Calculated properties

crystal & case & theory & remark & result \\
\hline
extra O atom at an interstitial site near the amorphous HfO2/amorphous In3GaZn2O8 interface & at a depth of 0.8 Å in amorphous HfO2 from interface 2, first shell of 3 Hf + 1 Zn for defect charge 0 and 3 Hf + 1 Zn for -2 & HSE06 & one site in one model; a metastable level; this method missed its lab check & trap energy ET − EV for the 0/-1 transition, with respect to the a-In3GaZn2O8 valence band 2.25 eV; Ec − E(0/-1), amorphous In3GaZn2O8 0.01 eV; trap energy ET − EV for the 0/-1 transition, with respect to the a-HfO2 valence band 2.21 eV; Ec − E(0/-1), amorphous HfO2 3.35 eV; trap energy ET − EV for the -1/-2 transition, with respect to the a-In3GaZn2O8 valence band 1.60 eV; Ec − E(-1/-2), amorphous In3GaZn2O8 0.67 eV \\
extra O atom at an interstitial site near the amorphous Al2O3/amorphous In3GaZn2O8 interface & 2.6 Å deep in a-In3GaZn2O8 from interface 2, 1 O + 1 Zn bonded in charge state +1, 1 Ga + 1 In + 1 Zn bonded in charge state -2 & HSE06 & one site in one model; a metastable level; the glass itself may hold the carrier; its depth differs with its charge; this method missed its lab check & trap energy ET − EV for the 0/-1 transition, with respect to the a-In3GaZn2O8 valence band 1.48 eV; Ec − E(0/-1), amorphous In3GaZn2O8 0.78 eV; trap energy ET − EV for the 0/-1 transition, with respect to the a-Al2O3 valence band 1.97 eV; Ec − E(0/-1), amorphous Al2O3 3.47 eV \\